When FeP2O6 (No. 15) is calculated with r2SCAN+U, the CB effective mass m_e* at 22° from the a* direction is 18 mₑ.

When Ag2CoBr4 (I-42m) is calculated with r2SCAN+U+rVV10, the ab-plane effective electron mass is 0.54 mₑ and the electron mass parallel to the c-axis is 0.65 mₑ.

We ran r2SCAN+rVV10 on C8H18Cl2Cu2S2 (No. 14) and found that its electron effective mass at 20° from [101] is 2.6 mₑ, its effective electron mass in the b direction is 4.2 mₑ and its electron effective mass at 4° from [10−1] is 7.4 mₑ.

When RbKV2Br8 (R-3) is calculated with r2SCAN+U+rVV10, the ab-plane effective electron mass is 13 mₑ and the electron mass parallel to the c-axis is 15 mₑ.

When Pr5C2Br9 (No. 14) is calculated with r2SCAN+rVV10, the electron effective mass at 8° from the c axis is 2.8 mₑ, the effective electron mass in the b direction is 3.0 mₑ and the CB effective mass m_e* at 8° from the a* direction is 12 mₑ.

We ran r2SCAN on Na3VO4·3H2O (R3) and found that its ab-plane effective electron mass is 9.6 mₑ and its electron mass parallel to the c-axis is 7.1 mₑ.

When Rb2LaScS4 (No. 10) is calculated with r2SCAN+rVV10, the effective electron mass in the b direction is 0.60 mₑ, the electron effective mass perpendicular to the bc plane is 0.77 mₑ and the electron mass parallel to the c-axis is 1.1 mₑ.

We ran r2SCAN on RbGeON (No. 29) and found that its electron mass parallel to the c-axis is 0.27 mₑ, its electron effective mass along [100] is 0.32 mₑ and its effective electron mass in the b direction is 0.52 mₑ.

We ran r2SCAN on HoYCu2O4 (No. 164) and found that its ab-plane effective electron mass is 0.78 mₑ and its electron mass parallel to the c-axis is 0.87 mₑ.

We ran r2SCAN+U on orthorhombic LaFeO3 (Pnma) and found that its electron effective mass along [100] is 7.4 mₑ, its effective electron mass in the b direction is 13 mₑ and its electron mass parallel to the c-axis is 24 mₑ.

When C12H8CoN10 (C2/m) is calculated with r2SCAN+rVV10, the electron effective mass at 16° from [10−1] is 5.0 mₑ, the electron effective mass m_e* at 34° from the (001) normal is 8.8 mₑ and the effective electron mass in the b direction is 34 mₑ.

We ran r2SCAN+rVV10 on CuGaCOCl4 (No. 2) and found that its electron mass 5° off the a-axis is 1.0 mₑ, its electron effective mass m* along a direction tilted 17° from the reciprocal axis b* is 2.1 mₑ and its electron effective mass at 19° from the c axis is 11 mₑ.

We ran r2SCAN+rVV10 on CsBeI3 (No. 12) and found that its effective electron mass in the b direction is 0.77 mₑ, its electron effective mass m_e* at 22° from the (001) normal is 1.2 mₑ and its electron effective mass at 4° from [10−1] is 2.3 mₑ.

When CsRb2NbTe4 (I-42m) is calculated with r2SCAN+rVV10, the ab-plane effective electron mass is 1.1 mₑ and the electron mass parallel to the c-axis is 0.69 mₑ.

We ran r2SCAN on Pb3Yb4O12 (No. 2) and found that its electron effective mass at 24° from [111] is 43 mₑ.

When C11H10Cu2I2N2S (No. 2) is calculated with r2SCAN+rVV10, the electron effective mass along [100] is 0.81 mₑ and the electron effective mass at 12° from [011] is 22 mₑ.

We ran r2SCAN+U+rVV10 on Na6TiI8 (No. 166) and found that its ab-plane effective electron mass is 8.7 mₑ and its electron mass parallel to the c-axis is 23 mₑ.

We ran r2SCAN+rVV10 on KAgReCl6 (No. 163) and found that its ab-plane effective electron mass is 6.7 mₑ and its electron mass parallel to the c-axis is 29 mₑ.

When Sc2Se3 (R-3c) is calculated with r2SCAN, the ab-plane effective electron mass is 1.3 mₑ and the electron mass parallel to the c-axis is 2.7 mₑ.

We ran r2SCAN+rVV10 on RbAg2YCl6 (R3) and found that its ab-plane effective electron mass is 0.45 mₑ and its electron mass parallel to the c-axis is 0.43 mₑ.

When ZnNiF4 (No. 15) is calculated with r2SCAN+U, the CB effective mass m_e* at 14° from the a* direction is 0.47 mₑ, the effective electron mass in the b direction is 0.49 mₑ and the electron effective mass at 14° from the c axis is 0.52 mₑ.

When AcBeAlO4 (No. 82) is calculated with r2SCAN, the ab-plane effective electron mass is 0.43 mₑ and the electron mass parallel to the c-axis is 0.41 mₑ.

We ran r2SCAN+rVV10 on C4H10SeSn (No. 14) and found that its electron mass parallel to the c-axis is 1.1 mₑ, its effective electron mass in the b direction is 1.2 mₑ and its electron effective mass perpendicular to the bc plane is 9.2 mₑ.

We ran r2SCAN+rVV10 on C4H8O2 (No. 2) and found that its electron effective mass m_e* at 4° from the (001) normal is 3.8 mₑ, its electron effective mass at 15° from [1−10] is 19 mₑ and its electron effective mass at 22° from [110] is 41 mₑ.

When C16H13N3O5S (No. 2) is calculated with r2SCAN+rVV10, the electron mass 13° off the a-axis is 4.1 mₑ and the electron effective mass m* along a direction tilted 18° from the reciprocal axis b* is 9.6 mₑ.

When La4MnOSe6 (P63mc) is calculated with r2SCAN, the ab-plane effective electron mass is 3.3 mₑ and the electron mass parallel to the c-axis is 1.8 mₑ.

When YBe2B4O8(BO3) (No. 33) is calculated with r2SCAN, the effective electron mass in the b direction is 1.0 mₑ, the electron mass parallel to the c-axis is 1.1 mₑ and the electron effective mass along [100] is 2.4 mₑ.

We ran r2SCAN on RhSbO4 (Pnc2) and found that its electron effective mass along [100] is 0.76 mₑ, its effective electron mass in the b direction is 1.8 mₑ and its electron mass parallel to the c-axis is 2.8 mₑ.

When CsCdHSe2 (No. 67) is calculated with r2SCAN+rVV10, the electron effective mass along [100] is 0.24 mₑ, the effective electron mass in the b direction is 0.25 mₑ and the electron mass parallel to the c-axis is 0.26 mₑ.

We ran r2SCAN on TlY(BO3)2 (No. 148) and found that its ab-plane effective electron mass is 0.69 mₑ and its electron mass parallel to the c-axis is 1.8 mₑ.

We ran r2SCAN on La3AgO6 (P2/m) and found that its effective electron mass in the b direction is 0.82 mₑ, its electron mass 6° off the a-axis is 2.1 mₑ and its electron effective mass m_e* at 6° from the (001) normal is 16 mₑ.

When hexagonal Na3Sb (No. 194) is calculated with r2SCAN+rVV10, the ab-plane effective electron mass is 0.13 mₑ and the electron mass parallel to the c-axis is 0.12 mₑ.